Computed values

formula	space group	method	volume per atom [Å³/atom]
orthorhombic Fe<sub>7</sub>Co<sub>5</sub>NiPt	Amm2	DFT-PBE	12.0
LiAgF2	Pmn21	DFT-PBE	13.5
tetragonal Ga<sub>8</sub>AlInAs<sub>10</sub>	P-4	DFT-PBEsol	23.5
GeBiSbTe4	R3m	rev-vdW-DF2	31.9
hexagonal InGaS<sub>2</sub>	P6<sub>3</sub>mc	PBE+D3(BJ)	23.8
tetragonal Sr<sub>4</sub>Hf<sub>3</sub>ZrO<sub>12</sub>	P4/m	MACE-MPA-0+D3(BJ) (machine-learned potential)	13.8
orthorhombic Y<sub>2</sub>PBrCl<sub>2</sub>	Pmmm	MACE-MPA-0 (machine-learned potential)	28.6
LaNiSi	I41md	DFT-PBE	20.5